Calculated properties

PBEsol on HSE06 geometries predicts that the silicon-zirconium pair (Si_Hf–Zr_Hf) in polar orthorhombic hafnia (Pca2_1) (charge -1, spin 1/2, about C1 symmetry, nucleus: Hf with 7 O at 2.11 to 2.25 Å, 3.28 Å from the atom with the most spin) (remark: the electron may be partly the host's own; the isotropic part lacks core polarization) has an isotropic component of the ¹⁷⁷Hf hyperfine tensor of 11.3 MHz and a ¹⁷⁷Hf anisotropic hyperfine parameter b (A∥ = a + 2b) of 0.85 MHz.